Relaxed structures from a DFT study of the aqueous equilibrium [WO2(C2H4O2)2(OH)2] ⇌ [WO2(C2H3O2)2(OH)(H2O)]⁻ + H⁺; ligand, in any protonation state: acetate

They can include metastable forms and fragments. Learned potentials proposed many of the starting structures.

A dissolved species (4 C, 7 H, 7 O and 1 W atoms, charge -1, singlet), relaxed in B3LYP-D4 in a continuum of water:
19
pbc="F F F"
W 0.764 0.722 1.733
O -2.652 0.369 0.966
C -1.926 0.626 -0.02
C -2.508 0.728 -1.407
O -0.654 0.811 0.073
H -3.601 0.645 -1.388
H -2.208 1.684 -1.864
H -2.086 -0.078 -2.028
O 1.979 0.4 0.025
C 1.725 -0.855 -0.161
C 2.333 -1.576 -1.313
O 0.935 -1.385 0.661
H 2.216 -2.66 -1.2
H 1.816 -1.247 -2.23
H 3.393 -1.303 -1.412
O -0.764 0.224 2.728
O 1.969 0.169 2.861
O 0.892 2.454 1.781
H -1.622 0.272 2.195

A dissolved species (4 C, 7 H, 7 O and 1 W atoms, charge -1, singlet), relaxed in B3LYP-D4 in a continuum of water:
19
pbc="F F F"
W 1.666 -1.135 -0.678
O -0.528 -0.262 -0.86
C -0.922 0.692 -1.556
C -2.343 1.153 -1.531
O -0.115 1.363 -2.332
H -2.988 0.391 -1.08
H -2.681 1.405 -2.546
H -2.391 2.073 -0.925
O 0.608 -1.671 1.169
C 0.77 -0.535 1.737
C 0.21 -0.256 3.088
O 1.4 0.334 1.061
H 0.751 0.567 3.572
H -0.844 0.044 2.957
H 0.23 -1.162 3.708
O 1.053 -2.482 -1.623
O 2.059 0.186 -1.827
O 3.229 -1.672 -0.102
H 0.836 0.966 -2.23

A dissolved species (4 C, 9 H, 8 O and 1 W atoms, charge -1, singlet), relaxed in B3LYP-D4 in a continuum of water:
22
pbc="F F F"
W -0.421 -0.633 1.532
O 1.327 -0.346 0.511
C 2.562 -0.252 0.957
C 3.586 -0.098 -0.138
O 2.854 -0.28 2.151
H 3.363 0.811 -0.719
H 3.515 -0.953 -0.829
H 4.599 -0.036 0.278
O -0.999 0.671 -0.133
C -2.119 0.974 -0.692
C -2.045 1.995 -1.8
O -3.213 0.471 -0.353
H -1.354 1.638 -2.579
H -3.034 2.185 -2.234
H -1.628 2.932 -1.398
O 0.129 -1.988 2.475
O -2.282 -1.064 1.547
O -0.484 -2.131 -0.322
O -0.3 0.706 2.633
H -2.82 -0.534 0.887
H 0.122 -1.873 -1.036
H -1.36 -2.197 -0.737

A dissolved species (4 C, 9 H, 8 O and 1 W atoms, charge -1, singlet), relaxed in B3LYP-D4 in a continuum of water:
22
pbc="F F F"
W 2.075 1.122 0.083
O 0.12 0.989 -0.926
C -0.402 0.226 -1.824
C -1.844 0.508 -2.162
O 0.22 -0.704 -2.383
H -1.967 1.573 -2.411
H -2.19 -0.118 -2.994
H -2.46 0.309 -1.27
O 1.183 -0.952 1.085
C 0.162 -1.434 1.56
C -1.155 -0.729 1.666
O 0.248 -2.669 2.05
H -1.26 -0.006 0.851
H -1.16 -0.18 2.622
H -1.993 -1.44 1.67
O 2.529 -0.239 -1.201
O 3.385 0.844 1.205
O 2.558 2.561 -0.775
O 0.852 1.879 1.407
H -0.06 1.999 1.101
H 1.764 -0.555 -1.755
H -0.605 -2.983 2.401

A dissolved species (4 C, 9 H, 8 O and 1 W atoms, charge -1, singlet), relaxed in B3LYP-D4 in a continuum of water:
22
pbc="F F F"
W -2.057 -0.429 -0.607
O -0.818 -0.767 1.122
C -0.125 -0.106 1.983
C 0.842 -0.912 2.809
O -0.224 1.132 2.133
H 0.339 -1.804 3.211
H 1.655 -1.262 2.151
H 1.266 -0.312 3.623
O 0.013 0.572 -1.143
C 1.005 0.035 -1.669
C 2.26 0.796 -1.948
O 1.005 -1.22 -2.028
H 2.316 0.982 -3.034
H 2.256 1.753 -1.415
H 3.137 0.195 -1.669
O -1.339 -1.891 -1.366
O -2.692 0.478 -1.976
O -3.491 -1.032 0.203
O -2.092 1.541 0.444
H 0.072 -1.623 -1.814
H -1.355 1.575 1.143
H -1.972 2.297 -0.153

A dissolved species (4 C, 9 H, 8 O and 1 W atoms, charge -1, singlet), relaxed in B3LYP-D4 in a continuum of water:
22
pbc="F F F"
W 0.268 -0.704 0.534
O 1.12 0.782 1.623
C 0.851 2.048 1.827
C 1.539 2.639 3.027
O 0.106 2.707 1.094
H 2.627 2.511 2.922
H 1.294 3.702 3.135
H 1.23 2.087 3.929
O -0.468 -1.811 -1
C -1.408 -1.636 -1.897
C -1.841 -2.899 -2.59
O -1.889 -0.53 -2.162
H -2.219 -3.613 -1.841
H -0.969 -3.364 -3.074
H -2.617 -2.69 -3.335
O -1.345 -0.169 0.984
O 1.974 -0.712 -0.488
O 0.624 -2.014 1.614
O 0.02 1.071 -1.074
H -0.812 0.812 -1.532
H 2.089 -0.064 -1.198
H -0.173 1.845 -0.496

A dissolved species (4 C, 7 H, 7 O and 1 W atoms, charge -1, singlet), relaxed in B3LYP-D4 in a continuum of water:
19
pbc="F F F"
W -0.144 -0.132 -0.729
O 1.365 -1.856 1.946
C 0.964 -2.521 0.983
C 1.088 -4.017 0.92
O 0.403 -1.98 -0.068
H 1.532 -4.412 1.842
H 1.714 -4.29 0.055
H 0.093 -4.459 0.757
O -1.831 2.383 0.606
C -1.165 2.7 -0.375
C -1.101 4.1 -0.922
O -0.429 1.832 -1.048
H -0.067 4.47 -0.835
H -1.357 4.093 -1.992
H -1.779 4.764 -0.374
O 0.839 0.498 0.821
O 0.587 -0.381 -2.291
O -1.832 -0.565 -0.729
H 1.122 -0.227 1.434

A dissolved species (4 C, 7 H, 7 O and 1 W atoms, charge -1, singlet), relaxed in B3LYP-D4 in a continuum of water:
19
pbc="F F F"
W 1.893 -0.65 -0.168
O 0.23 -0.744 -1.285
C 0.055 -0.356 -2.538
C -1.288 -0.726 -3.105
O 0.918 0.253 -3.161
H -1.414 -1.819 -3.06
H -2.079 -0.279 -2.483
H -1.382 -0.378 -4.14
O 0.16 0.672 0.945
C -0.196 0.625 2.132
C -1.244 1.53 2.697
O 0.318 -0.236 2.977
H -2.123 0.923 2.969
H -0.869 2.001 3.617
H -1.532 2.292 1.963
O 1.882 -1.499 1.404
O 2.774 0.86 -0.053
O 2.901 -1.657 -1.182
H 0.995 -0.813 2.471

A dissolved species with 12 outer waters (4 C, 31 H, 19 O and 1 W atoms, charge -1, singlet), relaxed in B3LYP-D4 in a continuum of water:
55
pbc="F F F"
W -0.446 0.404 1.386
O -3.568 -0.441 0.001
C -2.774 0.061 -0.828
C -3.167 0.256 -2.265
O -1.594 0.457 -0.494
H -3.381 1.326 -2.421
H -2.332 -0.013 -2.926
H -4.062 -0.327 -2.514
O 1.024 0.252 -0.107
C 0.956 -1.012 -0.356
C 1.84 -1.625 -1.38
O 0.086 -1.647 0.298
H 1.917 -2.708 -1.226
H 1.389 -1.434 -2.369
H 2.83 -1.148 -1.362
O -2.046 -0.325 2.091
O 0.627 -0.067 2.675
O -0.543 2.127 1.515
H -2.786 -0.411 1.411
O 3.865 1.747 -0.028
H 3.682 1.208 0.785
H 3.97 1.093 -0.735
O 4.179 -2.259 1.37
H 3.632 -2.946 1.83
H 3.975 -2.363 0.428
O 0.15 -4.004 1.676
H 0.15 -3.247 1.047
H -0.133 -4.774 1.159
O 2.679 -4.083 2.74
H 1.769 -4.114 2.354
H 3.02 -4.987 2.656
O -6.144 -1.146 -0.601
H -6.127 -2.067 -0.902
H -5.202 -0.924 -0.404
O 3.439 0.246 2.214
H 2.486 0.183 2.423
H 3.692 -0.665 1.925
O 1.845 3.479 -0.721
H 1.101 3.016 -1.175
H 2.513 2.793 -0.474
O -6.904 0.577 -2.635
H -6.626 -0.048 -1.924
H -6.076 0.827 -3.07
O 1.141 5.1 1.386
H 1.624 5.922 1.213
H 1.384 4.506 0.635
O 2.929 5.465 -2.275
H 3.327 5.04 -3.049
H 2.552 4.719 -1.746
O -0.313 2.396 -2.058
H -0.058 1.984 -2.896
H -0.749 1.678 -1.548
O -1.757 -2.825 3.427
H -1.869 -1.956 2.99
H -1.116 -3.296 2.855

A dissolved species with 12 outer waters (4 C, 31 H, 19 O and 1 W atoms, charge -1, singlet), relaxed in B3LYP-D4 in a continuum of water:
55
pbc="F F F"
W -0.942 0.17 0.51
O -4.072 -0.292 -0.95
C -3.166 -0.06 -1.779
C -3.46 0.017 -3.251
O -1.935 0.133 -1.429
H -4.519 -0.186 -3.452
H -3.194 1.019 -3.619
H -2.827 -0.706 -3.788
O 0.597 -0.37 -0.792
C 0.338 -1.636 -0.9
C 1.206 -2.495 -1.744
O -0.667 -2.038 -0.262
H 0.891 -3.543 -1.69
H 1.153 -2.134 -2.784
H 2.25 -2.388 -1.411
O -2.658 -0.25 1.164
O -0.027 -0.265 1.936
O -0.799 1.904 0.433
H -3.373 -0.289 0.434
O -0.137 0.905 -3.54
H -0.526 1.796 -3.69
H -0.677 0.546 -2.808
O 2.768 0.652 1.86
H 3.177 -0.094 2.358
H 1.814 0.45 1.878
O 0.518 3.45 2.401
H -0.023 4.243 2.529
H 0.067 2.956 1.684
O 3.764 -1.607 3.159
H 3.733 -1.528 4.124
H 2.951 -2.116 2.915
O 2.202 2.029 -2.481
H 1.452 1.495 -2.831
H 2.683 1.446 -1.847
O -0.678 -4.329 2.584
H -0.876 -4.825 1.776
H -1.405 -3.663 2.66
O 0.419 3.78 -1.34
H -0.04 3.216 -0.687
H 1.145 3.199 -1.68
O -1.18 3.501 -3.554
H -0.628 3.705 -2.757
H -0.871 4.114 -4.238
O 1.481 -2.656 2.151
H 0.784 -3.331 2.332
H 0.975 -1.825 2.053
O 0.178 1.385 4.287
H 0.083 0.683 3.617
H 0.31 2.187 3.734
O 3.685 0.47 -0.713
H 3.555 -0.455 -0.974
H 3.33 0.52 0.212
O -2.628 -2.425 2.938
H -3.529 -2.781 2.965
H -2.669 -1.681 2.297

A dissolved species with 12 outer waters (4 C, 33 H, 20 O and 1 W atoms, charge -1, singlet), relaxed in B3LYP-D4 in a continuum of water:
58
pbc="F F F"
W 0.843 -1.925 0.838
O 2.324 -0.914 -0.127
C 3.536 -0.579 0.24
C 4.405 -0.076 -0.882
O 3.953 -0.687 1.395
H 3.842 0.612 -1.525
H 4.697 -0.941 -1.5
H 5.307 0.407 -0.49
O -0.335 -0.32 -0.27
C -1.591 -0.138 -0.437
C -2.041 1.225 -0.887
O -2.433 -1.061 -0.269
H -1.863 1.303 -1.972
H -3.111 1.37 -0.695
H -1.45 2.008 -0.393
O 1.826 -3.244 1.38
O -0.843 -2.815 0.91
O 0.802 -2.707 -1.294
O 0.762 -0.873 2.23
H -1.601 -2.287 0.543
H 1.253 -2.146 -1.991
H -0.118 -2.882 -1.641
O 0.317 4.433 0.263
H 1.101 3.843 0.132
H -0.157 4.408 -0.581
O 1.926 -1.208 -3.199
H 1.443 -1.316 -4.032
H 1.704 -0.298 -2.886
O -4.169 0.849 2.489
H -3.205 0.657 2.568
H -4.493 0.309 1.732
O 2.139 -5.191 -1.419
H 2.038 -5.47 -2.341
H 1.674 -4.329 -1.371
O -1.26 3.441 2.316
H -0.712 3.77 1.566
H -2.194 3.523 2.016
O 3.433 -1.672 3.963
H 4.312 -1.54 4.348
H 3.52 -1.351 3.04
O -1.442 0.754 2.902
H -0.681 0.215 2.604
H -1.241 1.686 2.648
O -1.705 -3.088 -2.169
H -1.834 -2.8 -3.086
H -2.146 -2.406 -1.624
O 2.421 2.72 -0.058
H 3.243 3.117 -0.384
H 2.09 2.163 -0.802
O -3.965 3.42 1.607
H -4.102 2.479 1.897
H -4.062 3.398 0.643
O 1.206 1.168 -1.99
H 0.585 1.72 -2.49
H 0.647 0.675 -1.341
O -5.041 -0.621 0.28
H -5.438 -0.02 -0.368
H -4.115 -0.767 -0.037

A dissolved species with 12 outer waters (4 C, 33 H, 20 O and 1 W atoms, charge -1, singlet), relaxed in B3LYP-D4 in a continuum of water:
58
pbc="F F F"
W -0.311 -0.005 1.172
O 1.312 0.419 0.009
C 2.583 0.208 0.245
C 3.503 0.787 -0.794
O 2.993 -0.398 1.238
H 3.442 1.885 -0.741
H 3.17 0.486 -1.799
H 4.538 0.468 -0.623
O -0.755 2.052 0.469
C -1.844 2.647 0.13
C -1.709 4.029 -0.45
O -2.973 2.124 0.292
H -0.882 4.056 -1.175
H -2.645 4.355 -0.918
H -1.455 4.724 0.367
O -0.012 -1.718 1.353
O -2.189 -0.024 1.528
O -0.983 -0.316 -0.958
O 0.359 0.661 2.637
H -2.686 0.747 1.119
H -0.377 -0.895 -1.491
H -1.908 -0.669 -1.106
O -3.727 -2.301 1.15
H -3.203 -1.507 1.402
H -3.043 -2.988 0.994
O 2.459 2.472 3.183
H 1.78 1.772 3.093
H 3.318 2.015 3.04
O 0.571 -2.059 -2.311
H 1.146 -1.784 -3.04
H 1.158 -2.476 -1.621
O 2.635 4.542 -1.349
H 2.225 4.212 -0.511
H 2.732 3.753 -1.901
O 1.925 -3.141 -0.256
H 1.429 -2.63 0.413
H 1.584 -4.06 -0.15
O -1.497 -3.922 0.435
H -0.945 -3.158 0.712
H -1.616 -3.806 -0.536
O 1.416 3.762 0.963
H 0.678 3.146 0.765
H 1.886 3.347 1.724
O -5.373 3.305 -0.383
H -5.557 3.019 -1.29
H -4.498 2.904 -0.17
O 0.695 -5.605 0.192
H 0.568 -6.149 -0.6
H -0.16 -5.125 0.311
O -1.742 -3.505 -2.311
H -0.877 -3.059 -2.48
H -1.801 -4.238 -2.942
O -3.367 -1.409 -1.484
H -3.651 -1.729 -0.596
H -2.953 -2.197 -1.898
O 4.839 1.04 2.709
H 4.344 0.428 2.12
H 5.45 1.508 2.121

A dissolved species (4 C, 10 H, 8 O and 1 W atoms, singlet), relaxed in B3LYP-D4 in a continuum of water:
23
pbc="F F F"
W -1.872 0.7 0.716
O 0.249 0.403 1.574
C 1.058 -0.541 1.648
C 2.415 -0.369 2.241
O 0.778 -1.729 1.187
H 2.699 -1.26 2.817
H 2.451 0.534 2.862
H 3.133 -0.262 1.409
O -0.503 0.816 -1.131
C -0.23 0.071 -2.09
C 0.6 0.537 -3.238
O -0.63 -1.171 -2.14
H 0.233 0.103 -4.178
H 1.629 0.174 -3.078
H 0.611 1.632 -3.284
O -1.244 2.508 0.9
O -3.243 1.021 -0.291
O -2.56 0.379 2.273
O -1.573 -1.258 0.245
H -0.473 2.665 1.469
H -0.156 -1.71 0.79
H -2.269 -1.853 0.571
H -1.103 -1.392 -1.272

A dissolved species (4 C, 8 H, 7 O and 1 W atoms, singlet), relaxed in B3LYP-D4 in a continuum of water:
20
pbc="F F F"
W -0.792 -1.737 0.578
O 0.914 -0.224 0.143
C 1.708 -0.159 -0.813
C 2.696 0.95 -0.939
O 1.707 -1.039 -1.78
H 2.948 1.345 0.053
H 3.593 0.619 -1.478
H 2.217 1.754 -1.524
O -1.377 0.16 1.621
C -1.869 0.622 0.549
C -2.463 1.974 0.427
O -1.78 -0.173 -0.463
H -3.301 1.962 -0.283
H -2.775 2.349 1.409
H -1.682 2.641 0.021
O 0.394 -2.217 1.973
O -0.269 -2.54 -0.885
O -2.188 -2.609 1.081
H 0.989 -1.72 -1.607
H 1.33 -1.958 1.919
